Calculated properties

Formula	Case	Theory	Remark	Reaction energy of ligand uptake [eV]
α-AlF3(01-12) plus one AlF3 unit	reaction AlI* + F* + SiI4(g) → AlI2* + SiFI3(g) at the added Al atom (originally bonded to 5 F), surface unit cell of 1.92 nm²	r2SCAN+rVV10	not checked against measurements; a state may be metastable	0.06
amorphous HfO2 with 6.7 F per nm²	reaction HfBr3* + F* + HBr(g) → HfBr4* + HF(g) at a top Hf atom (originally bonded to 5 F and 1 O), 1.19 nm² cell	rev-vdW-DF2//r2SCAN+rVV10	not checked against measurements; a state may be metastable; one patch of a glass that a learned potential made; the surface is metastable, as it has a lower form	0.21
(100) crystal plane of beta-phase ZrF4, as a surface	reaction Zr* + F* + CH4(g) → Zr(CH3)* + HF(g) at a top Zr atom (originally bonded to 6 F), surface unit cell of 1.54 nm²	ωB97M-V//r2SCAN+rVV10	not checked against measurements	2.36
bare bixbyite In2O3(111)	reaction In* + CF3COOH(g) → In(CF3COO)* + H* (on O) at a top In atom (originally bonded to 5 O), 1.78 nm² cell	rev-vdW-DF2//r2SCAN+rVV10	not checked against measurements; a state may be metastable	-2.00
fluorinated β-Ga2O3(010), with 11.6 F per nm²	reaction Ga(acac)* + F* + Sn(acac)2(g) → Ga(acac)2* + SnF(acac)(g) at a top Ga atom (originally bonded to 3 F and 2 O), 1.37 nm² cell	ωB97M-V//r2SCAN+rVV10	not checked against measurements; a state may be metastable; the surface is metastable, as it has a lower form	-0.51
(100) surface of HfF4	reaction Hf(acac)3* + F* + Hacac(g) → Hf(acac)4* + HF(g) at a top Hf atom (originally bonded to 6 F), surface unit cell of 1.52 nm²	rev-vdW-DF2//r2SCAN+rVV10	not checked against measurements; a state may be metastable; crowded by its periodic images	0.78
(0001) surface of LaF3	reaction LaCl* + F* + SiCl4(g) → LaCl2* + SiFCl3(g) at a top La atom (originally bonded to 9 F), surface unit cell of 1.33 nm²	r2SCAN+rVV10	not checked against measurements	-0.68
CuCl2(001)	reaction CuBr* + Cl* + HBr(g) → CuBr2* + HCl(g) at a top Cu atom (originally bonded to 4 Cl), 1.67 nm² cell	RPBE//r2SCAN+rVV10	not checked against measurements; a lower magnetic state may exist; its electronic state is in doubt	-0.11
fluorinated α-Al2O3(0001) with 15.3 F/nm²	reaction Al(CH3)2* + F* + CH4(g) → Al(CH3)3* + HF(g) at a top Al atom (originally bonded to 3 O and 3 F), surface unit cell of 1.37 nm²	rev-vdW-DF2//r2SCAN+rVV10	not checked against measurements	3.22
GaN(0001), with three F for every four top Ga atoms	reaction GaCl* + F* + HCl(g) → GaCl2* + HF(g) at a top Ga atom (originally bonded to 3 N and 3 F), surface unit cell of 1.40 nm²	r2SCAN+rVV10	not checked against measurements; the polar slab has an unscreened field	-0.37
pristine rutile SnO2(110)	reaction Sn(CH3COO)2* + CH3COOH(g) → Sn(CH3COO)3* + H* (on O) at a top Sn atom (originally bonded to 5 O), surface unit cell of 1.29 nm²	rev-vdW-DF2//r2SCAN+rVV10	not checked against measurements; a state may be metastable; sensitive to the slab's thickness	-0.93
(111) surface of CaF2	reaction Ca* + F* + SiBr4(g) → CaBr* + SiFBr3(g) at a top Ca atom (originally bonded to 7 F), surface unit cell of 1.52 nm²	r2SCAN+rVV10	not checked against measurements	-0.81
(001) surface of SnF4	reaction Sn(CH3)3* + F* + Al(CH3)3(g) → Sn(CH3)4* + AlF(CH3)2(g) at a top Sn atom (originally bonded to 6 F), surface unit cell of 1.65 nm²	r2SCAN+rVV10	not checked against measurements; a state is an ion pair, not a neutral adsorbed molecule; a state may be metastable	-0.76
amorphous AlOF (a-AlOF)	reaction Al* + pyridine(g) → Al(py)* (py = pyridine) at a top Al atom (originally bonded to 4 F and 2 O), 1.39 nm² supercell with the surface rebuilt	r2SCAN+rVV10	not checked against measurements; a state may be metastable; one site of one small amorphous model	-1.48
fluorinated wurtzite ZnO(10-10), with 11.9 F per nm²	reaction Zn* + PMe3(g) → Zn(PMe3)* at a top Zn atom (originally bonded to 4 F and 1 O), 1.34 nm² cell	r2SCAN+rVV10	not checked against measurements; a state may be metastable; the surface is metastable, as it has a lower form	-1.50
CoCl2(10-14)	reaction Co* + pyridine(g) → Co(py)* (py = pyridine) at a top Co atom (originally bonded to 5 Cl), 1.49 nm² cell	ωB97M-V//r2SCAN+rVV10	not checked against measurements	-1.30
(01-12) surface of InF3	reaction InBr* + F* + HBr(g) → InBr2* + HF(g) at a top In atom (originally bonded to 6 F), surface unit cell of 1.17 nm²	rev-vdW-DF2//r2SCAN+rVV10	not checked against measurements; a state may be metastable	-0.12
YF3(010)	reaction YH2* + F* + SiH4(g) → YH3* + SiH3F(g) at a top Y atom (originally bonded to 8 F), 1.66 nm² cell	r2SCAN+rVV10	not checked against measurements	1.31
(110) surface of NiF2	reaction Ni* + F* + CH4(g) → Ni(CH3)* + HF(g) at a top Ni atom (originally bonded to 5 F), surface unit cell of 1.20 nm²	RPBE//r2SCAN+rVV10	not checked against measurements	2.00
fluorine-terminated m-ZrO2(-111) with a F surface density of 18.0 nm⁻²	reaction ZrI3* + F* + HI(g) → ZrI4* + HF(g) at a top Zr atom (originally bonded to already come out onto the surface, 6.4 Å from its site, and has 6 F), 1.33 nm² supercell with the surface rebuilt	r2SCAN+rVV10	not checked against measurements; a state may be metastable; includes a rearrangement of the surface; the surface has many rebuilt forms, and lower ones may exist; the surface is metastable, as it has a lower form	0.54
(10-14) surface of NiCl2	reaction Ni(SCH3)* + Cl* + CH3SH(g) → Ni(SCH3)2* + HCl(g) at a top Ni atom (originally bonded to 5 Cl), surface unit cell of 1.44 nm²	rev-vdW-DF2//r2SCAN+rVV10	not checked against measurements; its electronic state is in doubt	-0.06
ZnF2(110)	reaction Zn* + F* + HCl(g) → ZnCl* + HF(g) at a top Zn atom (originally bonded to 5 F), 1.65 nm² cell	RPBE//r2SCAN+rVV10	not checked against measurements	-0.08
fluorinated anatase TiO2(101) surface bearing 10.3 F per nm²	reaction TiCl3* + F* + HCl(g) → TiCl4* + HF(g) at a top Ti atom (originally bonded to 4 O and 2 F), surface unit cell of 1.16 nm²	ωB97M-V//r2SCAN+rVV10	not checked against measurements; a state may be metastable	0.32
(100) surface of HfF4	reaction Hf* + F* + iPrOH(g) → Hf(OiPr)* + HF(g) at a top Hf atom (originally bonded to 6 F), surface unit cell of 1.52 nm²	RPBE//r2SCAN+rVV10	not checked against measurements	0.22
sixfold-coordinated site on ScF3(100)	reaction Sc* + F* + Hacac(g) → Sc(acac)* + HF(g) at a top Sc atom (originally bonded to 6 F), surface unit cell of 1.62 nm²	r2SCAN+rVV10	not checked against measurements	-0.88
(10-14) surface of MgCl2	reaction Mg* + NH3(g) → Mg(NH3)* at a top Mg atom (originally bonded to 5 Cl), surface unit cell of 1.56 nm²	rev-vdW-DF2//r2SCAN+rVV10	not checked against measurements	-1.05
bare bixbyite Y2O3(111)	reaction Y(tfac)* + Htfac(g) → Y(tfac)2* + H* (on O) (tfac = trifluoroacetylacetonate) at a top Y atom (originally bonded to 5 O), 1.94 nm² cell	ωB97M-V//r2SCAN+rVV10	not checked against measurements; a state may be metastable	-2.34
delta-ZnCl2 (100)	reaction Zn* + pyridine(g) → Zn(py)* (py = pyridine) at a top Zn atom (originally bonded to 4 Cl), surface unit cell of 1.82 nm²	RPBE//r2SCAN+rVV10	not checked against measurements	-0.09